Calculated properties

formula & symmetry & system & method & remark & result \\
\hline
α-quartz SiO$_{2}$(0001) surface with 9.7 geminal OH groups per nm² & - & etch step (*O)2SiF2 + H2S(g) → (*O)SiF2(SH) + *OH (H2S breaking the Si-O back bond), 1.44 nm² cell & transition-state theory on HSE06-D3(BJ)//r2SCAN+rVV10 & r2SCAN+rVV10 missed its lab check on barriers; a higher saddle may lie on the way & log10 of the reaction rate per free site in s⁻¹ from the gas phase at 1 Torr and 25 °C -25.4; log10 of the reaction rate per free site in s⁻¹ from the gas phase at 1 Torr and 250 °C -13.9; log10 of the reaction rate per free site in s⁻¹ from the gas phase at 1 Torr and 600 °C -7.6; log10(k/s⁻¹) for barrier crossing from the adsorbed state at 25 °C -23.0; log10(k/s⁻¹) for barrier crossing from the adsorbed state at 250 °C -8.3; log10(k/s⁻¹) for barrier crossing from the adsorbed state at 600 °C -0.5 \\
the aqueous cleavage of the Si-F bond of SiF3-F by HO2⁻ (keeping its O-O bond) & - & 3 further explicit waters, etchant at 1 mol/L, an alternative to the lowest path found, associative path & ωB97M-V/SMD//B3LYP-D4 & this method missed its lab check; rough, as a constrained structure stands in for a saddle & ΔG‡ at 25 °C (maximum rise in G from the reactants or any prior minimum) 68.4 kJ/mol \\
threefold-coordinated Si atom bonded to two O and one Si near the interface of SiO$_{2}$ on Si$_{0.75}$Ge$_{0.25}$(110) strained to the in-plane lattice constant of Si & - & 1.4 Å into the amorphous SiO2 from interface 1, total charge 0, reaction: Si-H + H2O → Si-OH + H2 & HSE06 & one path at one site in one model; not checked against measurements & E$_{a}$ (forward) 1.73 eV \\
wurtzite GaN & P63mc & N on Ga's site, charge 0, C3v symmetry & PBEsol at r2SCAN's lattice & the structure may be metastable in r2SCAN; further local modes may be missing; may depend on the cell's size and k-points & ⟨d(N–N)⟩ over 3 N neighbors of the defect N 1.521 Å \\
a-InGaO (In:Ga = 1:1) & - & O atom (bonded to 1 In and 2 Ga; to 2 In and 2 Ga without the defect; 2.55 Å from the defect) at an O vacancy holding one H (charge -1; as H on metal; the missing O was bonded to 1 In and 2 Ga; nearest metals In at 1.5 Å, Ga at 1.7 Å, Ga at 2.7 Å, Ga at 3.5 Å and In at 3.7 Å) & r2SCAN & such values missed their lab check; a learned potential made the glass; metals trap two of the electrons, and in HSE06 such forms are almost never as stable as charge +1; the sign means little, as η is near 1 & ¹⁷O C_Q -4.13 MHz; electric field gradient asymmetry parameter 0.98 \\
adsorbed N$_{2}$H$_{4}$ on W(110) & - & - & r2SCAN+rVV10//rev-vdW-DF2 & the same calculation in rev-vdW-DF2 missed its lab check & adsorption energy E$_{ads}$ (negative = bound) -2.04 eV; ΔE$_{f}$ [NH$_{3}$(g)/H$_{2}$(g) reference] 0.01 eV \\
one bismuth atom on an unsupported 1T-PtSe$_{2}$ monolayer with two selenium vacancies, one on each side, at the closest possible distance & - & where it lands & r2SCAN+rVV10 & this method missed its lab check & out-of-plane distance from the center plane of the sheet 1.73 Å \\
monoclinic ZrO$_{2}$ (P21/c) alloyed with Y and V at 9.38% and 9.38% of the metal sites, respectively & - & stress-free, one quasi-random Zr26Y3V3O64 cell & r2SCAN+rVV10 & not checked against measurements & Hill average of the bulk modulus, K$_{H}$ 188 GPa; Hill shear modulus, G$_{H}$ 75 GPa \\
amorphous Al2O3 with 7.2 F per nm² & - & Cl atom (bonded to Ta, and to Al of the surface; Cl-Ta 2.62 Å, Cl-surface Al 2.19 Å) of intact adsorbed TaCl5, coverage 0.90 per nm² & r2SCAN+rVV10 & one small patch, and a learned potential made the glass; the surface is metastable, as it has a lower form; a bond of the surface opens & height along the surface normal, measured from the adsorbate-free slab's topmost heavy atom -0.5 Å \\
tetragonal (P42/nmc) ZrO2 with Ce on 6.25% of the cation sites & - & clamped to the polar phase's (001) plane at 0% biaxial strain, in its own lowest orientation, one quasi-random Zr30Ce2O64 cell & PBEsol & not checked against measurements & min(a$_{pc}$, b$_{pc}$, c$_{pc}$) 5.077 Å; length of the middle pseudocubic axis 5.084 Å; maximum pseudocubic lattice parameter 5.274 Å \\
C$_{6}$H$_{6}$ adlayer on the Ru(0001) surface & - & 1.02 nm² cell & rev-vdW-DF2 & not checked against measurements; a forced packing, past saturation & mean adsorption energy per adsorbate at 3.9 per nm² (negative values mean binding) -0.42 eV \\
(310) twinning interface in monoclinic HfO$_{2}$ & - & - & HSE06 & not checked against measurements; a lower structure may exist & grain boundary energy 1.676 J m⁻² \\